Calculated properties

GGA-PBEsol predicts that CaPdBN (P4/nmm) has a lowest optical phonon at the zone centre (negative if imaginary) of 117.8 cm⁻¹.

GGA-PBEsol gives cubic intermetallic TiVWMn (F4̄3m, No. 216) a lowest optical phonon at the zone centre (negative if imaginary) of 212.2 cm⁻¹.

PET-OMAD-S (machine-learned potential) gives Zr2ZnIn (Pmmm) a lowest optical phonon at the zone centre (negative if imaginary) of 106.4 cm⁻¹.

BEEF-vdW predicts that rhombohedral LuH₂Br (R3̄m, No. 166) has a lowest optical phonon at the zone centre (negative if imaginary) of 39.43 cm⁻¹.

GGA-PBEsol gives NiPtO3 (R-3) (remark: not the ground state) a lowest optical phonon at the zone centre (negative if imaginary) of 153.4 cm⁻¹.

MEAM (force field) gives tetragonal intermetallic Pt₅Ni₄ (I4/mmm, No. 139) a lowest optical phonon at the zone centre (negative if imaginary) of 92.84 cm⁻¹.

GGA-PBEsol predicts that tetragonal intermetallic TaW₄Mo₄ (I4/mmm, No. 139) has a lowest optical phonon at the zone centre (negative if imaginary) of 118.1 cm⁻¹.

PET-OMat-S (machine-learned potential) predicts that Co6Ga5Ge (Cmmm) has a lowest optical phonon at the zone centre (negative if imaginary) of 104.8 cm⁻¹.

GGA-PBEsol gives Sn2Ge3SeTe4 (Imm2) a lowest optical phonon at the zone centre (negative if imaginary) of -36.38 cm⁻¹.

r²SCAN predicts that Fe2Co3Pd3 (P3m1) has a lowest optical phonon at the zone centre (negative if imaginary) of 45.79 cm⁻¹.

PET-MAD-S 1.6 (machine-learned potential) predicts that cubic intermetallic RhPdZnGa (F4̄3m, No. 216) has a lowest optical phonon at the zone centre (negative if imaginary) of 159.2 cm⁻¹.

PET-OMat-S (machine-learned potential) gives monoclinic intermetallic Ca₄Rh₂Zn₃ (C2/m, No. 12) a lowest optical phonon at the zone centre (negative if imaginary) of 72.61 cm⁻¹.

PET-MAD-S 1.6 (machine-learned potential) gives tetragonal intermetallic RuRh₄Al₅ (P4/mmm, No. 123) a lowest optical phonon at the zone centre (negative if imaginary) of 78.98 cm⁻¹.

r²SCAN predicts that cubic intermetallic ScFeIrRh (F4̄3m, No. 216) has a lowest optical phonon at the zone centre (negative if imaginary) of 158.0 cm⁻¹.

GGA-PBEsol gives Ti6Ga2O (Fm-3m) a lowest optical phonon at the zone centre (negative if imaginary) of 151.3 cm⁻¹.

MEAM (force field) gives monoclinic intermetallic NiCu₆ (C2/m, No. 12) a lowest optical phonon at the zone centre (negative if imaginary) of 106.9 cm⁻¹.

r²SCAN gives orthorhombic intermetallic Fe₅CoPt₄ (Pmmm, No. 47) a lowest optical phonon at the zone centre (negative if imaginary) of 36.62 cm⁻¹.

AM05 predicts that orthorhombic intermetallic Ca₂Au₂Cu (Immm, No. 71) (remark: doubtful: it relaxed to a cell whose proportions differ from the given one's by over 8%) has a lowest optical phonon at the zone centre (negative if imaginary) of 65.78 cm⁻¹.

MACE-MPA-0 (machine-learned potential) gives hexagonal iron aluminum silicide Fe₃Al₂Si (P6₃/mmc, No. 194) a lowest optical phonon at the zone centre (negative if imaginary) of 97.46 cm⁻¹.

SevenNet-l3i5 (machine-learned potential) predicts that rhombohedral Ga₄AlAs₄Sb (R3m, No. 160) has a lowest optical phonon at the zone centre (negative if imaginary) of 37.62 cm⁻¹.

MACE-MPA-0 (machine-learned potential) gives tetragonal scandium oxide Sc₄O₅ (I4/m, No. 87) a lowest optical phonon at the zone centre (negative if imaginary) of 138.2 cm⁻¹.

r²SCAN gives monoclinic cobalt tin germanide Co₂SnGe (P2₁/c, No. 14) a lowest optical phonon at the zone centre (negative if imaginary) of 91.07 cm⁻¹.

GGA-PBEsol predicts that rhombohedral magnesium scandium oxide MgSc₂O (R3m, No. 160) has a lowest optical phonon at the zone centre (negative if imaginary) of 112.2 cm⁻¹.

SevenNet-l3i5 (machine-learned potential) gives LaPTe (Pnma) a lowest optical phonon at the zone centre (negative if imaginary) of 36.22 cm⁻¹.